{"compound": "Li3CeSb2", "space_group": "P-3m1, no. 164", "method": "B1WC", "calculated band gap [eV]": 0.50}
{"compound": "KNaTl2Cl8", "space_group": "I-4", "system": "-2% uniaxial strain along [100]", "method": "PBEsol", "calculated band gap [eV]": 2.09}
{"compound": "YSb2", "space_group": "P4/nmm, no. 129", "method": "r2SCAN", "density of states within about 0.4 eV of the Fermi level [states/eV per atom]": 0.551, "elastic constant C11 [GPa]": 106.6, "elastic constant C12 [GPa]": 58.70, "elastic constant C13 [GPa]": 35.72, "elastic constant C33 [GPa]": 112.3, "elastic constant C44 [GPa]": -10.80}
{"compound": "tetragonal TiIr", "system": "[001]–[100] shear strain: +3.6%", "method": "r2SCAN", "density of states within about 0.2 eV of the Fermi level [states/eV per atom]": 0.875, "mean Fermi velocity [10⁵ m/s]": 4.535, "energy relative to the unstrained cell [meV/atom]": 4.813, "shear stress [GPa]": 2.884}
{"compound": "Sc4AsTe4", "space_group": "C2/m", "method": "PET-OMAD-S (machine-learned potential)", "bulk modulus [GPa]": 51}
{"compound": "XeC2O4F2", "space_group": "C2/m, no. 12", "system": "(100)-plane biaxial strain: -1.5%", "method": "r²SCAN+D3(BJ)", "volume [Å³/atom]": 16.4}
{"compound": "ZnSn2Se3", "space_group": "I4/mmm, no. 139", "method": "PET-OMat-S (machine-learned potential)", "volume [Å³/atom]": 25.8}
{"compound": "Ag2Ni", "space_group": "P-3m1", "system": "on the lattice of Pt2Ni", "method": "r2SCAN", "reflectance at 589 nm [%]": 62.81, "refractive index at 589 nm": 2.311, "extinction coefficient at 589 nm": 3.728, "refractive index at 193 nm": 1.181, "extinction coefficient at 193 nm": 1.436}
{"compound": "C6H18Si2Po", "space_group": "C2/c, no. 15", "method": "HSE06+D3", "density [g/cm³]": 1.965, "mean distance to the nearest neighbour [Å]": 1.206, "lattice constant a [Å]": 9.588, "lattice constant b [Å]": 11.10, "lattice constant c [Å]": 11.64, "β of the conventional cell [°]": 104.2}
{"compound": "Nb5Cu2", "space_group": "I4/mmm, no. 139", "method": "WC", "density of states within about 0.2 eV of the Fermi level [states/eV per atom]": 0.969}
{"compound": "Cd7Cu", "space_group": "Fmmm", "method": "PBEsol", "density [g/cm³]": 9.022, "mean distance to the nearest neighbour [Å]": 2.901, "lattice constant a [Å]": 5.793, "lattice constant b [Å]": 8.360, "lattice constant c [Å]": 12.93, "mean distance from the Cd site to its 12 nearest neighbours [Å]": 3.042}
{"compound": "Cr5Cu", "space_group": "P4/mmm, no. 123", "method": "r²SCAN+rVV10", "volume [Å³/atom]": 11.4}